Simulation summary

When a Bi atom occupying a Te lattice site (BiTe) (10-fold site) in triclinic K5Te3 (P-1) (1 of 12 replaced) is calculated with PBE, the lattice constant a is 6.601 Å, the lattice constant b is 10.41 Å, the lattice constant c is 10.24 Å, the mean distance from the doped site to its 10 nearest neighbours is 3.865 Å and the change in volume per atom is 0.866 %. When orthorhombic In3P2As (Imm2) is calculated with LDA, the lattice constant a is 4.174 Å, the lattice constant b is 12.52 Å, the lattice constant c is 5.895 Å, the density is 5.191 g/cm³, the mean distance to the nearest neighbour is 2.539 Å and the shortest distance between two atoms is 2.527 Å. When trigonal LuYO3 (P3m1) (+1% biaxial strain in the (0001) plane) is calculated with PBEsol, the lattice constant a is 3.619 Å and the lattice constant c is 5.653 Å. When tetragonal LuNi4As2 (P4_2/mnm) is calculated with PBEsol, the lattice constant a is 7.082 Å, the lattice constant c is 3.723 Å, the density is 9.955 g/cm³, the mean distance to the nearest neighbour is 2.421 Å and the shortest distance between two atoms is 2.353 Å.